Formula & Space group & Case & Method & Remark & Result \\
\hline
titanium trisulfide (TiS₃) & No. 11 & Y substitutional on Ti, 1 in 8 & SevenNet-l3i5+D3(BJ) (machine-learned potential) & - & energy of substitution -0.7 eV \\
Cd₂Te₃Zn(010) slab & No. 9 & 6.7 Å film & vdW-DF2 & - & VBM depth below vacuum 5.5 eV \\
α-strontium metasilicate & - & In substitutional on Sr (site 2 of 2), 1 in 6 & HSE06 hybrid DFT & - & calculated largest energy gap near the Fermi level 2.365 eV; calculated ε(lowest unoccupied) − ε(highest occupied) 1.526 eV; total magnetic moment per cell 1 μB; largest local magnetic moment (spin contribution) 0.238 μB \\
strontium oxychloride (Sr₄OCl₆) & No. 186 & Pb substitutional on Sr (10-fold site), 1 in 16 & DD-RSH-CAM & - & calculated largest energy gap near the Fermi level 6.889 eV; calculated ε(lowest unoccupied) − ε(highest occupied) 6.889 eV \\
Fe₂K₆O₅ & No. 8 & neutral K vacancy (4-fold site), 26-atom cell & HLE16 & doubtful & total magnetic moment per cell 9.001 μB; largest local magnetic moment (spin contribution) 3.694 μB \\
InPd₇Sb₂ & No. 139 & neutral Sb vacancy, 30-atom cell, from the pure elements & r2SCAN meta-GGA & - & formation energy 3.0 eV \\
NbSi₄Ti & No. 12 & - & DFT-LDA & - & density of states within about 0.4 eV of the Fermi energy 0.426 states/eV per atom \\
AgB₄Cu₈Pd₂₃ & No. 99 & - & rev-vdW-DF2 & - & density of states within about 0.4 eV of the Fermi energy 0.599 states/eV per atom \\
Ag₅SbZn & No. 123 & - & r2SCAN meta-GGA & - & density of states within about 0.4 eV of the Fermi energy 0.354 states/eV per atom; G_VRH 18.27 GPa; isotropic Young's modulus in the Voigt–Reuss–Hill (VRH) scheme 51.01 GPa; c11 89.70 GPa; c12 70.32 GPa; c13 82.91 GPa \\
Ca₂EuPb₄ & No. 71 & - & MACE-MPA-0 (machine-learned potential) & - & average volume per atom 34 Å³/atom \\
Ca₂O₈Zr₃(100) slab & No. 12 & 15.7 Å film & r2SCAN meta-GGA & - & calculated Eg 4.1 eV \\
CaCu₂Ga₃ & No. 191 & Pt substitutional on Cu, 1 in 12 & r2SCAN meta-GGA & - & density of states within about 0.4 eV of the Fermi energy 0.257 states/eV per atom \\
InMgNi & No. 62 & - & r2SCAN meta-GGA & - & heat of formation -0.2 eV per atom \\
GeSr₂Te₄ & No. 40 & Sb substitutional on Te (site 3 of 3), 1 in 16 & r2SCAN meta-GGA & - & calculated largest energy gap near the Fermi level 0.247 eV; calculated ε(lowest unoccupied) − ε(highest occupied) 0.000 eV \\
CaPd₄Sn₂ & No. 140 & - & DFT-LDA & - & density of states within about 0.4 eV of the Fermi energy 0.401 states/eV per atom \\
Ni₃Sn & No. 139 & Bi substitutional on Sn, 1 in 8 & r²SCAN+SOC & - & energy of substitution 1.6 eV \\
As₂GaIn₄Sb₃(100) slab & No. 44 & 4.4 Å film & PET-OMat-S (machine-learned potential) & - & surface formation energy 0.3 J/m2 \\
Ge₃La₈Se₅ & No. 166 & Cl substitutional on Se (site 1 of 3), 1 in 10 & HISS & - & density of states within about 0.4 eV of the Fermi energy 0.249 states/eV per atom \\
Cs2Cd2SPo2 & C2/m & (010) surface, 4.7 Å film & HSE06 hybrid DFT & - & calculated Eg 2.5 eV \\
As₂CaP₄Sr & No. 1 & - & DFT (PBEsol) & doubtful: the gap is so narrow that the bands may be inverted & CBM effective mass 0.31 m0 \\
Ga₂MgNi₂Y(101̄0) slab & No. 164 & 7.2 Å film & r2SCAN meta-GGA & - & density of states within about 0.2 eV of the Fermi energy 0.515 states/eV per atom \\
C₃Hf₂V & No. 139 & - & SevenNet-0 (machine-learned potential) & - & lowest ω_opt(Γ) (< 0 if imaginary) 101.0 cm^-1 \\
Cu₄Y & No. 139 & - & DFT (PBEsol) & - & heat of formation -0.1 eV per atom \\
Be₂Hg₉MgS₆Te₆ & No. 8 & - & r2SCAN meta-GGA & - & average volume per atom 28 Å³/atom \\